Zr2VWMn4 in R-3m by DFT (r2SCAN) → mean density of states in a window of roughly ±0.2 eV centred on EF 0.525 states/eV per atom
ordered Sn0.125Si0.875 in P3m1, +3.6% strain along the [0001] axis, no transverse cell relaxation by DFT (PBEsol) → mean density of states in a window of roughly ±0.2 eV centred on EF 0.138 states/eV per atom, E_strain 15.15 meV per atom, uniaxial normal stress (compression negative) 6.010 GPa
Ti3SiO8 in Cmmm, under +2.4% shear between [010] and [100] by GFN1-xTB (tight binding) → hole effective mass (harmonic mean over directions) 0.987 m₀, E_strain 1.081 meV per atom, shear component of the stress tensor 1.612 GPa
GaY2BN4 in Pm by PET-OMat-S (machine-learned potential) → formation energy from the elements -1.00 eV atom⁻¹
Ba2RuTaO6 in Fm-3m by PET-OMat-S (machine-learned potential) → volume per atom 13.7 A^3/atom
LuBiGa2O6 in P-3m1 by DFT (PBE) → electron effective mass 0.38 m₀
Cs2SnCdI6 in P4/m by SevenNet-0 (machine-learned potential) → volume per atom 46.5 A^3/atom
PtPd2NiSi4 in Pm, ε_biax = +2.4% in the (100) plane by TPSS → mean density of states in a window of roughly ±0.2 eV centred on EF 0.320 states/eV per atom